Calculated properties

With GGA-PBEsol, we obtain for La4Al3GaO12 (space group P-1) (remark: doubtful: the cell and its end members may not have kept one structure) an energy of mixing from LaGaO3 and LaAlO3 in the Pnma structure of 4.616 meV/atom.